| Formula | Symmetry | System | Theory | Result |
|---|---|---|---|---|
| tetragonal LiO2Sr | P4/mmm | on the lattice of SrAgO2 | r2SCAN meta-GGA | average nearest-neighbor distance ⟨d_NN⟩ 2.247 Å; average nearest-neighbor distance at the 4-coordinate Li site 2.099 Å |
| V2PtS4Se2 | P3m1 | on the lattice of Sn2PtS4Se2 | r²SCAN+D3(BJ) | average nearest-neighbor distance ⟨d_NN⟩ 2.461 Å; average nearest-neighbor distance at the 6-coordinate V site 2.482 Å |